Calculated properties

WIrNi4 in F-43m, -1.5% biaxial strain in the (001) plane
functional: r2SCAN
ρ: 14.76 g/cc
average nearest-neighbour interatomic distance: 2.410 Å
minimum distance from Ni to its nearest neighbors: 2.276 Å
longest Ni–neighbour distance in the first coordination sphere: 2.312 Å
perpendicular strain ε_⊥ along the (001) normal: 1.345 %

Sb6S4Se2Te3 in Cm
functional: revM11
calculated electronic band gap: 4.35 eV